Computed values

r²SCAN+rVV10 run on Ba2LaAlS5 in Cmc21, orthorhombic finished: compression modulus = 44 GPa
r²SCAN run on GaZr4N2S in P-6m2 finished: size of the N NMR quadrupolar coupling CQ = 0.036 MHz, max. NQR freq. (N) = 0.027 MHz, Vzz(S) = 4.06 ×10²¹ V/m², ηQ(S) = 0.00, size of the S NMR quadrupolar coupling CQ = 6.82 MHz, max. NQR freq. (S) = 3.41 MHz
r²SCAN run on Ca6Ag16P in Im-3m, cubic finished: number of electrons in occupied 4d states per Ag atom = 9.9, normalized first moment of the occupied Ag 4d projected density of states about EF = -4.97 eV, number of electrons in occupied 3p states per P atom = 5.0, normalized first moment of the occupied P 3p projected density of states about EF = -2.55 eV
r²SCAN+rVV10 shifted to the HSE06 gap run on C8H14N4S in P-1, triclinic finished: index of refraction at 589 nm along a principal axis tilted 27° from b = 1.61, n(589 nm) at 41° from c = 1.79, n(589 nm) at 50° from c = 1.87